Calculated properties

Formula & Symmetry & Case & Functional & Remark & Surface energy per unit area [J m⁻²] \\
\hline
ZnSnGeAsP & P1 & (001) surface & r²SCAN & may be polar & 0.59 \\
orthorhombic MnMoN$_{2}$(114) surface & No. 57 & - & r²SCAN & - & 2.27 \\
monoclinic InTe$_{5}$(11$\bar{2}$) surface & No. 8 & - & r2SCAN+rVV10 & - & 0.29 \\
orthorhombic Dy$_{3}$MgIn(110) surface & No. 63 & - & r²SCAN & - & 1.13 \\
orthorhombic CoPtAl(111) surface & No. 63 & - & r²SCAN & perhaps lowered by a distortion & 1.88 \\
monoclinic TiNb$_{2}$C$_{2}$(131) surface & No. 15 & - & r²SCAN & - & 2.14 \\
orthorhombic YMgCo$_{2}$Ni$_{2}$(001) surface & No. 44 & - & r²SCAN & - & 1.80 \\
Ti3InN & Pm-3m & (310) surface & GGA-PBEsol & - & 2.17 \\
monoclinic Bi$_{2}$MnScO$_{6}$(001) surface & No. 14 & - & r²SCAN & may be polar & 0.73 \\
L10 MnPd & P4/mmm & (101) surface & r²SCAN & - & 1.58 \\
rhombohedral Li$_{3}$YIn$_{4}$(01$\bar{1}$5) surface & No. 166 & - & r2SCAN+rVV10 & - & 0.89 \\
trigonal Ir$_{2}$Au(0001) surface & No. 164 & - & r²SCAN & - & 1.50 \\
tetragonal Li$_{2}$Cu$_{3}$(105) surface & No. 139 & - & r²SCAN & - & 1.05 \\
monoclinic KNbO$_{2}$(SeO$_{4}$)·H$_{2}$O(100) surface & No. 14 & - & r²SCAN & - & 0.29 \\
3R-molybdenum(IV) sulfide(0001) surface & - & - & r2SCAN+rVV10 & - & 0.19 \\
orthorhombic BaAg$_{4}$Te$_{3}$(131) surface & No. 63 & - & r2SCAN+rVV10 & - & 0.28 \\